Cd2OSe (I-42d); r²SCAN; shear modulus: 15.5 GPa; Young's modulus: 43.4 GPa; Poisson ratio: 0.40; density: 6.16 g/cm³; hydrostatic bulk modulus: 75.1 GPa; universal anisotropy index: 2.0
Rb4KPu3O12 (Im-3m); r²SCAN; magnetic moment: 0.1 μB/atom
Ba2Mg4Sn3Sb (P-4m2); r²SCAN; states at the Fermi level: 0.18 per eV per atom
LaAcCuS4 (P21/m); r²SCAN; electrons per atom (filled shells, Ac 5f): 0.4; band centre from the Fermi level (filled shells, Ac 5f): -2.74 eV; electrons per atom (filled shells, S 3p): 4.6; band centre from the Fermi level (filled shells, S 3p): -3.18 eV